Task: estimate the r²SCAN+U fit to orders, mean field result for zircon-type CrO4Y.
Answer: Curie temperature TC in the mean-field approximation (energy-mapping method) 60 K

Task: estimate the r²SCAN+U fit to orders, mean field result for F6NbV (No. 2).
Answer: Curie temperature TC in the mean-field approximation (energy-mapping method) 71 K